{"compound": "rutile-phase TiO2 containing 2 La in place of Ti and 1 vacant O site per 8 formula units", "system": "lowest arrangement found, (110) film at -2% biaxial strain, space group P1, the ideal rutile cell's axes a ≤ b", "method": "PBEsol", "remark": "the same calculation in r2SCAN+rVV10 missed its lab check; the rutile cell is probably only metastable; the rutile cell is partly reconstructed; for one orientation of the dopants; r2SCAN+rVV10 missed a lab check of how strain shifts anatase's soft mode; undoped rutile TiO2 comes out much too soft", "soft-mode frequency ω_s in the a direction [cm-1]": 222, "soft phonon frequency for polarization along b [cm-1]": 253, "soft TO mode frequency for E ∥ c [cm-1]": 113, "soft-mode fraction of the ionic dielectric constant along a": 0.09, "soft-mode dielectric strength normalised to the sum over all polar phonons (E ∥ b)": 0.09, "soft-mode fraction of the ionic dielectric constant along c": 0.14}
{"compound": "rutile TiO2 with 2 Ga for Ti and 1 O vacancy in 16 formula units", "system": "lowest arrangement found, stress-free, space group Cm, the ideal rutile cell's axes a ≤ b", "method": "r2SCAN+rVV10", "remark": "this method missed its lab check; functionals disagree on how polar it is; the cell is polar, so this may be a frozen ferroelectric's response; undoped rutile TiO2 comes out much too soft", "soft-mode frequency ω_s in the a direction [cm-1]": 61, "soft phonon frequency for polarization along b [cm-1]": 61, "soft TO mode frequency for E ∥ c [cm-1]": 47, "soft-mode fraction of the ionic dielectric constant along a": 0.45, "soft-mode dielectric strength normalised to the sum over all polar phonons (E ∥ b)": 0.45, "soft-mode fraction of the ionic dielectric constant along c": 0.67}
{"compound": "Ruddlesden-Popper phase Ca3Zr2O7", "system": "(001) film at +2% biaxial strain, space group Cmc21, the ideal Ruddlesden-Popper cell's axes a ≤ b", "method": "PBEsol", "remark": "the same calculation in r2SCAN+rVV10 missed its lab check; the cell is polar, so this may be a frozen ferroelectric's response; r2SCAN+rVV10 missed a lab check of how strain shifts anatase's soft mode", "soft-mode frequency ω_s in the a direction [cm-1]": 119, "soft phonon frequency for polarization along b [cm-1]": 119, "soft TO mode frequency for E ∥ c [cm-1]": 85, "soft-mode fraction of the ionic dielectric constant along a": 0.12, "soft-mode dielectric strength normalised to the sum over all polar phonons (E ∥ b)": 0.12, "soft-mode fraction of the ionic dielectric constant along c": 0.19}
{"compound": "perovskite CaSnO3", "system": "stress-free, space group Pnma, pseudocubic axes a ≤ b ≤ c", "method": "r2SCAN+rVV10", "remark": "this method missed its lab check", "soft-mode frequency ω_s in the a direction [cm-1]": 114, "soft phonon frequency for polarization along b [cm-1]": 199, "soft TO mode frequency for E ∥ c [cm-1]": 199, "soft-mode fraction of the ionic dielectric constant along a": 0.30, "soft-mode dielectric strength normalised to the sum over all polar phonons (E ∥ b)": 0.16, "soft-mode fraction of the ionic dielectric constant along c": 0.16}
{"compound": "rutile-type TiO2 with 2 substitutional Zn on the Ti sublattice and 2 vacancies on the O sublattice per 8-formula-unit cell", "system": "lowest arrangement found, stress-free, space group P1, the ideal rutile cell's axes a ≤ b", "method": "r2SCAN+rVV10", "remark": "this method missed its lab check; the rutile cell is probably only metastable; the cell is polar, so this may be a frozen ferroelectric's response; undoped rutile TiO2 comes out much too soft", "soft-mode frequency ω_s in the a direction [cm-1]": 107, "soft phonon frequency for polarization along b [cm-1]": 153, "soft TO mode frequency for E ∥ c [cm-1]": 391, "soft-mode fraction of the ionic dielectric constant along a": 0.10, "soft-mode dielectric strength normalised to the sum over all polar phonons (E ∥ b)": 0.15, "soft-mode fraction of the ionic dielectric constant along c": 0.20}
{"compound": "anatase TiO2:Gd (2 Gd replacing Ti, 1 O vacancy, 12-formula-unit cell)", "system": "lowest arrangement found, stress-free, space group P1, the ideal anatase cell's axes a ≤ b", "method": "LDA", "remark": "the same calculation in r2SCAN+rVV10 missed its lab check; the anatase cell is partly reconstructed", "soft-mode frequency ω_s in the a direction [cm-1]": 530, "soft phonon frequency for polarization along b [cm-1]": 502, "soft TO mode frequency for E ∥ c [cm-1]": 360, "soft-mode fraction of the ionic dielectric constant along a": 0.11, "soft-mode dielectric strength normalised to the sum over all polar phonons (E ∥ b)": 0.08, "soft-mode fraction of the ionic dielectric constant along c": 0.12}
{"compound": "Al/Nb co-substituted Sr3Ti2O7 (Ruddlesden-Popper phase, 1 Al and 1 Nb replacing Ti in 2 f.u.)", "system": "lowest arrangement found, stress-free, space group Amm2, the ideal Ruddlesden-Popper cell's axes a ≤ b", "method": "LDA", "remark": "the same calculation in r2SCAN+rVV10 missed its lab check", "soft-mode frequency ω_s in the a direction [cm-1]": 147, "soft phonon frequency for polarization along b [cm-1]": 147, "soft TO mode frequency for E ∥ c [cm-1]": 199, "soft-mode fraction of the ionic dielectric constant along a": 0.26, "soft-mode dielectric strength normalised to the sum over all polar phonons (E ∥ b)": 0.26, "soft-mode fraction of the ionic dielectric constant along c": 0.31}
{"compound": "Ruddlesden-Popper Sr3Ti2O7 with 2 Zr for Ti in 2 formula units", "system": "lowest arrangement found, stress-free, space group P21/m, the ideal Ruddlesden-Popper cell's axes a ≤ b", "method": "r2SCAN+rVV10", "remark": "this method missed its lab check; functionals disagree on whether it's polar; its symmetry isn't settled", "soft-mode frequency ω_s in the a direction [cm-1]": 103, "soft phonon frequency for polarization along b [cm-1]": 103, "soft TO mode frequency for E ∥ c [cm-1]": 185, "soft-mode fraction of the ionic dielectric constant along a": 0.35, "soft-mode dielectric strength normalised to the sum over all polar phonons (E ∥ b)": 0.35, "soft-mode fraction of the ionic dielectric constant along c": 0.18}
{"compound": "perovskite-type SrSnO3", "system": "(001) film at +1% biaxial strain, space group Pnma, pseudocubic axes a ≤ b", "method": "PBEsol", "remark": "the same calculation in r2SCAN+rVV10 missed its lab check; r2SCAN+rVV10 missed a lab check of how strain shifts anatase's soft mode", "soft-mode frequency ω_s in the a direction [cm-1]": 147, "soft phonon frequency for polarization along b [cm-1]": 147, "soft TO mode frequency for E ∥ c [cm-1]": 136, "soft-mode fraction of the ionic dielectric constant along a": 0.14, "soft-mode dielectric strength normalised to the sum over all polar phonons (E ∥ b)": 0.14, "soft-mode fraction of the ionic dielectric constant along c": 0.34}
{"compound": "rutile TiO2", "system": "(100) film clamped to the lattice of RhO2, space group Pnn2, the ideal rutile cell's axes", "method": "PBEsol", "remark": "the same calculation in r2SCAN+rVV10 missed its lab check; the cell is polar, so this may be a frozen ferroelectric's response; r2SCAN+rVV10 missed a lab check of how strain shifts anatase's soft mode; undoped rutile TiO2 comes out much too soft", "soft-mode frequency ω_s in the a direction [cm-1]": 162, "soft phonon frequency for polarization along b [cm-1]": 171, "soft TO mode frequency for E ∥ c [cm-1]": 220, "soft-mode fraction of the ionic dielectric constant along a": 0.92, "soft-mode dielectric strength normalised to the sum over all polar phonons (E ∥ b)": 0.91, "soft-mode fraction of the ionic dielectric constant along c": 0.97}
{"compound": "perovskite-type SrTiO3", "system": "(110) film clamped to the lattice of SrVO3, space group Imm2, pseudocubic axes a ≤ b", "method": "r2SCAN+rVV10", "remark": "this method missed its lab check; functionals disagree on whether it's polar; the cell is polar, so this may be a frozen ferroelectric's response; r2SCAN+rVV10 missed a lab check of how strain shifts anatase's soft mode; omits the quantum motion that keeps real SrTiO3 non-polar", "soft-mode frequency ω_s in the a direction [cm-1]": 46, "soft phonon frequency for polarization along b [cm-1]": 46, "soft TO mode frequency for E ∥ c [cm-1]": 149, "soft-mode fraction of the ionic dielectric constant along a": 0.73, "soft-mode dielectric strength normalised to the sum over all polar phonons (E ∥ b)": 0.73, "soft-mode fraction of the ionic dielectric constant along c": 0.83}
{"compound": "a (001) superlattice of rutile TiO2 and SnO2", "system": "1 and 1 cation planes in turn, stress-free, space group Cmm2, the ideal rutile cell's axes a ≤ b", "method": "r2SCAN+rVV10", "remark": "this method missed its lab check; the cell is polar, so this may be a frozen ferroelectric's response; undoped rutile TiO2 comes out much too soft", "soft-mode frequency ω_s in the a direction [cm-1]": 247, "soft phonon frequency for polarization along b [cm-1]": 247, "soft TO mode frequency for E ∥ c [cm-1]": 124, "soft-mode fraction of the ionic dielectric constant along a": 0.31, "soft-mode dielectric strength normalised to the sum over all polar phonons (E ∥ b)": 0.31, "soft-mode fraction of the ionic dielectric constant along c": 0.63}
{"compound": "perovskite-type CaTiO3", "system": "(001) film clamped to the lattice of SrMoO3, space group Pmn21, pseudocubic axes a ≤ b", "method": "LDA", "remark": "the same calculation in r2SCAN+rVV10 missed its lab check; the cell is polar, so this may be a frozen ferroelectric's response; r2SCAN+rVV10 missed a lab check of how strain shifts anatase's soft mode", "soft-mode frequency ω_s in the a direction [cm-1]": 222, "soft phonon frequency for polarization along b [cm-1]": 222, "soft TO mode frequency for E ∥ c [cm-1]": 155, "soft-mode fraction of the ionic dielectric constant along a": 0.22, "soft-mode dielectric strength normalised to the sum over all polar phonons (E ∥ b)": 0.22, "soft-mode fraction of the ionic dielectric constant along c": 0.14}
{"compound": "perovskite BaTiO3 with 2 Ta substituting for Ti and 1 Ba vacancy per 8 formula units", "system": "lowest arrangement found, stress-free, space group Cm, pseudocubic axes a ≤ b ≤ c", "method": "r2SCAN+rVV10", "remark": "this method missed its lab check; the cell is polar, so this may be a frozen ferroelectric's response", "soft-mode frequency ω_s in the a direction [cm-1]": 70, "soft phonon frequency for polarization along b [cm-1]": 70, "soft TO mode frequency for E ∥ c [cm-1]": 123, "soft-mode fraction of the ionic dielectric constant along a": 0.13, "soft-mode dielectric strength normalised to the sum over all polar phonons (E ∥ b)": 0.13, "soft-mode fraction of the ionic dielectric constant along c": 0.28}
{"compound": "perovskite-type GdScO3", "system": "(001) film at +1% biaxial strain, space group P21/m, pseudocubic axes a ≤ b", "method": "PBEsol", "remark": "the same calculation in r2SCAN+rVV10 missed its lab check; r2SCAN+rVV10 missed a lab check of how strain shifts anatase's soft mode", "soft-mode frequency ω_s in the a direction [cm-1]": 166, "soft phonon frequency for polarization along b [cm-1]": 124, "soft TO mode frequency for E ∥ c [cm-1]": 166, "soft-mode fraction of the ionic dielectric constant along a": 0.30, "soft-mode dielectric strength normalised to the sum over all polar phonons (E ∥ b)": 0.56, "soft-mode fraction of the ionic dielectric constant along c": 0.24}
{"compound": "perovskite-type LaAlO3", "system": "(111) film at +2% biaxial strain, space group R-3c, pseudocubic axes a ≤ b ≤ c", "method": "r2SCAN+rVV10", "remark": "this method missed its lab check; r2SCAN+rVV10 missed a lab check of how strain shifts anatase's soft mode", "soft-mode frequency ω_s in the a direction [cm-1]": 169, "soft phonon frequency for polarization along b [cm-1]": 169, "soft TO mode frequency for E ∥ c [cm-1]": 169, "soft-mode fraction of the ionic dielectric constant along a": 0.12, "soft-mode dielectric strength normalised to the sum over all polar phonons (E ∥ b)": 0.12, "soft-mode fraction of the ionic dielectric constant along c": 0.54}